Q: What does HSE06 give for a neutral Cu vacancy in Ti4Cu3O12 in No. 204 (38 atoms per supercell)?
A: The density of states N(E) averaged over approximately EF ± 0.4 eV is 0.387 states/eV per atom.

Task: estimate the HISS result for Ag12In6Sn in No. 148.
Answer: density of states N(E) averaged over approximately EF ± 0.4 eV 0.271 states/eV per atom

Task: estimate the PBEsol result for a substitutional O impurity at the N site (site 2 of 2) in Al8C3N4 in No. 166 (1 out of 12).
Answer: density of states N(E) averaged over approximately EF ± 0.4 eV 0.103 states/eV per atom

Task: estimate the PBEsol result for a substitutional P impurity at the Ge site (next to 2 Ge and 2 Si) in Sn2SiGe3 in No. 25 (1 out of 12).
Answer: density of states N(E) averaged over approximately EF ± 0.4 eV 0.206 states/eV per atom

Q: What does r2SCAN+SOC give for La3Pd in No. 63?
A: The density of states N(E) averaged over approximately EF ± 0.4 eV is 1.274 states/eV per atom.

Task: estimate the LDA result for Si substituting for Ga in LaGa3 in P63/mmc (1 in 18).
Answer: density of states N(E) averaged over approximately EF ± 0.4 eV 0.316 states/eV per atom

Task: estimate the HSE06 result for a substitutional Sn impurity at the Si site (10-fold site) in Ti5Si3 in No. 140 (1 out of 12).
Answer: density of states N(E) averaged over approximately EF ± 0.4 eV 0.749 states/eV per atom

Q: What does r²SCAN give for a substitutional As impurity at the Ge site (4-fold site) in Sr2AgGa4Ge3 in No. 21 (1 out of 9)?
A: The density of states N(E) averaged over approximately EF ± 0.4 eV is 0.295 states/eV per atom.

Task: estimate the AM05 result for InGa2Te4 in No. 82.
Answer: density of states N(E) averaged over approximately EF ± 0.4 eV 0.492 states/eV per atom

Q: What does AM05 give for a neutral Mo vacancy (site 3 of 3) in V3Mo5N8 in No. 164 (32 atoms per supercell)?
A: The density of states N(E) averaged over approximately EF ± 0.4 eV is 0.475 states/eV per atom.

Q: What does PBEsol give for a neutral Mn vacancy (next to 11 Mn and 1 Si) in Mn8Si in No. 139 (27 atoms per supercell) (remark: doubtful)?
A: The density of states N(E) averaged over approximately EF ± 0.4 eV is 1.236 states/eV per atom, the spin polarization around the Fermi energy is -0.17 %, the total spin moment ms of the cell is 0.866 Bohr magnetons and the maximum spin magnetic moment on a single atom is 1.056 Bohr magnetons.

Task: estimate the PBEsol result for WPt4 in No. 87.
Answer: density of states N(E) averaged over approximately EF ± 0.4 eV 0.817 states/eV per atom

Task: estimate the PBEsol result for neutral antisite Sr on the Ca sublattice in SrCaGa4 in No. 216 (48 atoms per supercell) (remark: doubtful).
Answer: density of states N(E) averaged over approximately EF ± 0.4 eV 0.534 states/eV per atom

Q: What does HSE12s give for SrAgAl5Ga in No. 99?
A: The density of states N(E) averaged over approximately EF ± 0.4 eV is 0.243 states/eV per atom and the SrAgAl6–SrAgGa6 mixing energy (P4/mmm endmembers as reference) is -34.65 meV per atom.

Q: What does PBEsol give for the neutral C self-interstitial in Ta3Nb2TiC6 in No. 1 (24 atoms per supercell) (remark: doubtful: it relaxed to a cell whose proportions differ from the given one's by over 8%)?
A: The density of states N(E) averaged over approximately EF ± 0.4 eV is 0.315 states/eV per atom.

Task: estimate the HSE06 result for a neutral Mo-on-Zr antisite (site 1 of 2) in Zr2TaMoC4 in P1 (32-atom cell).
Answer: density of states N(E) averaged over approximately EF ± 0.4 eV 0.251 states/eV per atom

Q: What does r²SCAN give for a neutral Ru vacancy in CeRu2P2 in No. 139 (25 atoms per supercell)?
A: The density of states N(E) averaged over approximately EF ± 0.4 eV is 1.038 states/eV per atom.

Task: estimate the HISS result for Pt2Al3 in No. 164.
Answer: density of states N(E) averaged over approximately EF ± 0.4 eV 0.153 states/eV per atom

Task: estimate the PBEsol result for Rh3Si in No. 140.
Answer: density of states N(E) averaged over approximately EF ± 0.4 eV 0.845 states/eV per atom

Task: estimate the LDA result for TaVAl6 in No. 123.
Answer: density of states N(E) averaged over approximately EF ± 0.4 eV 0.240 states/eV per atom

Q: What does LAK give for CaYPd4Ga2 in No. 187?
A: The density of states N(E) averaged over approximately EF ± 0.4 eV is 0.454 states/eV per atom.

Task: estimate the optPBE-vdW result for a neutral Pt vacancy (site 3 of 5) in MoCoPt14 in No. 123 (32 atoms per supercell).
Answer: density of states N(E) averaged over approximately EF ± 0.4 eV 1.311 states/eV per atom, spin polarization around the Fermi energy -9.40 % and maximum spin magnetic moment on a single atom 1.973 Bohr magnetons

Q: What does HSE06 give for B substituting for P (site 1 of 2) in La4P3F in Cmmm (1 in 12)?
A: The density of states N(E) averaged over approximately EF ± 0.4 eV is 0.312 states/eV per atom.

Q: What does MS-B86bl give for a neutral In vacancy (site 1 of 4) in BaMg4In8 in C2/m (26-atom cell)?
A: The density of states N(E) averaged over approximately EF ± 0.4 eV is 0.423 states/eV per atom.